Calculated properties

[DFT (PBEsol)] ordered MgS0.5Se0.25Te0.25 (Cm, monoclinic): electron band mass = 0.23 m0
[HSE06 hybrid DFT] ordered ZnGeP1.5As0.5 (C2, monoclinic) (remark: doubtful): electron band mass = 0.35 m0
[r²SCAN+D3(BJ)] LaFBrI (R3m) (remark: doubtful): electron band mass = 3.56 m0
[DFT (PBEsol)] SrPdO3 (P6_322, hexagonal) (remark: doubtful): electron band mass = 2.14 m0
[GLLB-SC] Li4NCl (R-3m, rhombohedral), (0001) plane strained biaxially by +0.5% (remark: doubtful): electron band mass = 0.49 m0
[DFT (PBEsol)] CdAlAsS (R3m, rhombohedral): electron band mass = 0.12 m0
[HISS] ordered Cd0.4Hg0.2Zn0.4S (R3m, rhombohedral): electron band mass = 0.18 m0
[LAK] Ru4As6BiP (Cm, monoclinic): electron band mass = 0.78 m0
[r2SCAN meta-GGA] Li3AgI4 (I-42m): electron band mass = 0.35 m0
[BEEF-vdW] Pb2CdSnSe4 (R-3m, rhombohedral): electron band mass = 0.14 m0
[r2SCAN meta-GGA] AgCu2AsS4 (I-42m, tetragonal): electron band mass = 0.11 m0
[HSE06+D3(BJ)] AlGaTe3 (P2_1/m, monoclinic): electron band mass = 0.25 m0
[DFT-LDA] KNbTe2 (P-6m2, hexagonal): electron band mass = 0.62 m0
[DFT (PBEsol)] Tl2WO4 (I-42m): electron band mass = 0.61 m0
[rVV10] AuS2Br (C222_1, orthorhombic): electron band mass = 0.37 m0
[MS2] Y2GeBr2 (R-3m) (remark: doubtful: the gap is so narrow that the bands may be inverted): electron band mass = 0.30 m0
[SCAN] BaCa2Bi2 (P-3m1, trigonal): electron band mass = 0.51 m0
[BLYP] LiScO2 (I-42d): electron band mass = 1.05 m0
[DFT-LDA] CaAl2C2 (P-3m1, trigonal): electron band mass = 0.38 m0
[AK13] Ba3SiSeS3O (R3m, rhombohedral): electron band mass = 0.79 m0
[r2SCAN meta-GGA] La2CdPbO4Br2 (Amm2, orthorhombic): electron band mass = 0.98 m0
[HSE06 hybrid DFT] InGa5BP7 (R3m, rhombohedral): electron band mass = 0.24 m0
[r2SCAN meta-GGA] K2SCl4Br2 (I4/m): electron band mass = 0.55 m0
[DFT (PBEsol)] SrGeV2O8 (P-3, trigonal) (remark: doubtful): electron band mass = 3.35 m0